First-principles data

gas-phase dissociation CH2FCF2⁻ (in loosely held pieces) → CH2=CF2 + F⁻, parent molecule: 1,1,2-trifluoroethyl radical / ωB97M-V//ωB97X-D3(BJ) (remark: not checked against measurements) / energy change on dissociation at 0 K 0.82 eV
fragmentation of gaseous RuO<sub>3</sub>F⁺ to RuO<sub>3</sub>⁺ and a neutral F atom / ωB97M-V//ωB97X-D3(BJ) (remark: not checked against measurements; the double hybrid and the other functionals disagree; unsure, as CCSD(T) disagrees) / energy change on dissociation at 0 K 3.34 eV
the gas-phase dissociation Ta(NtBu)(NH2)2⁺ → Ta(NtBu)(NH2) + NH2⁺ / ωB97M-V//ωB97X-D3(BJ) (remark: not checked against measurements) / energy change on dissociation at 0 K 9.30 eV
reaction NbFCl<sub>2</sub>⁺(g) → NbFCl(g) + Cl⁺(g) / ωB97M-V//ωB97X-D3(BJ) (remark: not checked against measurements) / energy change on dissociation at 0 K 9.15 eV
gas-phase dissociation i-Si4H10⁺ → Si(SiH3)3 + H⁺ / ωB97M-V//ωB97X-D3(BJ) (remark: not checked against measurements) / energy change on dissociation at 0 K 8.12 eV
gas-phase dissociation SnMe2(NH2)2⁻ → SnMe2(NH2)⁻ + NH2 / ωB97M-V//ωB97X-D3(BJ) (remark: not checked against measurements; the ion is at best metastable) / energy change on dissociation at 0 K 1.20 eV
fragmentation of gaseous SiHF<sub>2</sub>Br⁺ to SiF<sub>2</sub>Br⁺ and a neutral H atom / ωB97M-V//ωB97X-D3(BJ) (remark: not checked against measurements) / energy change on dissociation at 0 K 1.29 eV
gas-phase CO elimination from MoH(CO)<sub>5</sub>⁻ yielding MoH(CO)<sub>4</sub>⁻ / ωB97M-V//ωB97X-D3(BJ) (remark: not checked against measurements) / energy change on dissociation at 0 K 1.55 eV
gas-phase dissociation Te(tBu)F⁻ → Te(tBu) + F⁻ / ωB97M-V//ωB97X-D3(BJ) (remark: not checked against measurements) / energy change on dissociation at 0 K 1.29 eV
the gas-phase dissociation ZrCl3(NEtMe)⁻ → ZrCl2(NEtMe) + Cl⁻ / ωB97M-V//ωB97X-D3(BJ) (remark: not checked against measurements) / energy change on dissociation at 0 K 2.54 eV
gas-phase dissociation AlF3(thf)⁻ (rearranged) → AlF2(thf)⁻ (as loosely held pieces) + F, thf: tetrahydrofuran / ωB97M-V//ωB97X-D3(BJ) (remark: not checked against measurements) / energy change on dissociation at 0 K 7.01 eV
gas-phase dissociation CoCl2(SMe2)⁺ → CoCl(SMe2) + Cl⁺ / ωB97M-V//ωB97X-D3(BJ) (remark: not checked against measurements; a ground state's spin is unsure) / energy change on dissociation at 0 K 7.51 eV
gas-phase dissociation GeMe2F2⁻ → GeMeF2 + CH3⁻ / ωB97M-V//ωB97X-D3(BJ) (remark: not checked against measurements; the ion is at best metastable; a dipole-bound anion wouldn't show in this basis) / energy change on dissociation at 0 K 3.22 eV
gas-phase dissociation Hacnac⁺ → acnac + H⁺, parent molecule: 4-methylamino-3-penten-2-one, acnac: the neutral radical of the 4-methylamino-3-penten-2-onato ligand / ωB97M-V//ωB97X-D3(BJ) (remark: not checked against measurements) / energy change on dissociation at 0 K 9.93 eV
S atom loss from the rearranged gas-phase RuS<sub>2</sub>⁺ ion to give RuS⁺ / ωB97M-V//ωB97X-D3(BJ) (remark: not checked against measurements; unsure, as CCSD(T) disagrees; spin-contaminated; a ground state's spin is unsure) / energy change on dissociation at 0 K 4.39 eV
fragmentation of gaseous AsCl<sub>3</sub>⁺ to AsCl<sub>2</sub>⁺ and a neutral Cl atom / ωB97M-V//ωB97X-D3(BJ) (remark: not checked against measurements) / energy change on dissociation at 0 K 1.39 eV
the gas-phase dissociation ZrMeCl⁻ → ZrMe + Cl⁻ / ωB97M-V//ωB97X-D3(BJ) (remark: not checked against measurements; a ground state's spin is unsure) / energy change on dissociation at 0 K 2.68 eV
NH<sub>3</sub>⁺ formation by elimination of neutral Ni(CO)<sub>2</sub> from gas-phase Ni(CO)<sub>2</sub>(NH<sub>3</sub>)⁺ / ωB97M-V//ωB97X-D3(BJ) (remark: not checked against measurements; unsure, as CCSD(T) disagrees; the double hybrid and the other functionals disagree) / energy change on dissociation at 0 K 4.67 eV
NbO(NH<sub>2</sub>)⁻(g) → Nb(NH<sub>2</sub>)(g) + O⁻(g) / ωB97M-V//ωB97X-D3(BJ) (remark: not checked against measurements; a ground state's spin is unsure) / energy change on dissociation at 0 K 6.73 eV
reaction GeCl<sub>3</sub>I⁺(g) → GeCl<sub>2</sub>I(g) + Cl⁺(g) / ωB97M-V//ωB97X-D3(BJ) (remark: not checked against measurements) / energy change on dissociation at 0 K 6.82 eV
loss of a neutral S atom from gaseous RhS⁻ to give Rh⁻ / ωB97M-V//ωB97X-D3(BJ) (remark: not checked against measurements; an atom's spin-orbit lowering may be too small) / energy change on dissociation at 0 K 4.17 eV
NH<sub>3</sub>⁺ formation by elimination of neutral TaCl<sub>5</sub> from gas-phase TaCl<sub>5</sub>(NH<sub>3</sub>)⁺ / ωB97M-V//ωB97X-D3(BJ) (remark: not checked against measurements) / energy change on dissociation at 0 K 1.55 eV
the gas-phase dissociation Ti(MeCp)F3⁻ → Ti(MeCp)F2 + F⁻ / ωB97M-V//ωB97X-D3(BJ) (remark: not checked against measurements) / energy change on dissociation at 0 K 3.20 eV
gas-phase dissociation BMe3⁺ → BMe2⁺ + CH3 / ωB97M-V//ωB97X-D3(BJ) (remark: not checked against measurements) / energy change on dissociation at 0 K 0.56 eV